compound	space group	functional	remark	excess enthalpy over a mechanical mixture of Pm3̄m Ni₃PtN and Pm3̄m Cr₃PtN [meV per atom]
PtNiCr₂N	P4/mmm, tetragonal	HISS	doubtful: the cell and its end members may not have kept one structure	-823.0